Simulation summary

- hydrolysis of the Al–O bond in the Al₂O₃ cluster model Al(OH)F(H₂O)-OAl(OH)₂(H₂O) by H2O in aqueous solution, 3 further explicit waters, in pure water, hydrolysis: r²SCAN-D4/SMD//B3LYP-D4 (remark: this method missed its lab check; the metal has fewer neighbors than in many solids, so may react far more easily than its film; the metal may hold too few waters; ωB97M-V's barriers on metals are below measured ones; forms with a further bridge, which can be much lower, were left out) Gibbs energy barrier at 25 °C (largest rise from the reactants or any minimum reached first) 35.5 kJ/mol, log10 of the Eyring rate per bond in s⁻¹ (25 °C, in pure water) 6.6
- NH₃-promoted aqueous hydrolysis of Si(OH)₃-F at the Si-F bond, 3 further explicit waters, etchant at 1 mol/L, associative path: r²SCAN-D4/SMD//B3LYP-D4 (remark: this method missed its lab check) Gibbs energy barrier at 25 °C (largest rise from the reactants or any minimum reached first) 31.1 kJ/mol, log10 of the Eyring rate per bond in s⁻¹ (25 °C, 1 mol/L of etchant) 7.4
- scission of the Si-N bond of SiF₃-NHSiH₃ (a Si3N4 model cluster) by H₂PO₄⁻ in aqueous solution, 3 further explicit waters, etchant at 1 mol/L, an alternative to the lowest path found, associative path: ωB97M-V/SMD//B3LYP-D4 (remark: this method missed its lab check; ωB97M-V's Si-N barriers are far below those from measured etch rates) Gibbs energy barrier at 25 °C (largest rise from the reactants or any minimum reached first) 39.2 kJ/mol
- Si–O bond cleavage in Si(OSiH₃)₂(OH)-OH (a cluster model of SiO₂) by F⁻ in aqueous solution, 3 further explicit waters, etchant at 1 mol/L, an alternative to the lowest path found, associative path: PBE0-D3(BJ)/SMD//B3LYP-D4 (remark: this method missed its lab check) Gibbs energy barrier at 25 °C (largest rise from the reactants or any minimum reached first) 90.0 kJ/mol
- the aqueous cleavage of the Si-Ge bond of Si(GeH3)2(OH)-GeH3 (a cluster model of SiGe) by OH⁻, 3 further explicit waters, etchant at 1 mol/L, associative path: LC-ωPBE-D3(BJ)/SMD//B3LYP-D4 (remark: this method missed its lab check; ωB97M-V's barriers for Ge and SiGe are far above those from measured etch rates) Gibbs energy barrier at 25 °C (largest rise from the reactants or any minimum reached first) 64.4 kJ/mol, log10 of the Eyring rate per bond in s⁻¹ (25 °C, 1 mol/L of etchant) 1.5
- the aqueous cleavage of the Si-Ge bond of SiH2(OH)-Ge(SiH3)3 (a cluster model of SiGe) by HF, 3 further explicit waters, etchant at 1 mol/L, an alternative to the lowest path found, associative path: PBE0-D3(BJ)/SMD//B3LYP-D4 (remark: this method missed its lab check; the vibrations don't confirm a saddle; ωB97M-V's barriers for Ge and SiGe are far above those from measured etch rates) Gibbs energy barrier at 25 °C (largest rise from the reactants or any minimum reached first) 57.5 kJ/mol
- Si–O bond cleavage in Si(OH)₃-OSi(OH)₃ (a cluster model of SiO₂) by F⁻ in aqueous solution, no further explicit waters, etchant at 1 mol/L, associative path: LC-ωPBE-D3(BJ)/SMD//B3LYP-D4 (remark: this method missed its lab check; with so few waters the separated reactants lie too high, so the etchant seems too reactive) Gibbs energy barrier at 25 °C (largest rise from the reactants or any minimum reached first) 48.8 kJ/mol, log10 of the Eyring rate per bond in s⁻¹ (25 °C, 1 mol/L of etchant) 4.2
- hydrolysis of the Si–Ge bond in the SiGe cluster model SiH(GeH₃)₂-GeH₃ by H2O in aqueous solution, 3 further explicit waters, in pure water, an alternative to the lowest path found, direct path with no adduct: LC-ωPBE-D3(BJ)/SMD//B3LYP-D4 (remark: this method missed its lab check; rough, as a constrained structure stands in for a saddle; ωB97M-V's barriers for Ge and SiGe are far above those from measured etch rates) Gibbs energy barrier at 25 °C (largest rise from the reactants or any minimum reached first) 145.2 kJ/mol